DFT results

[r²SCAN] Y2Pd5Cu (Pbam): density of states at the Fermi level = 0.17 per eV per atom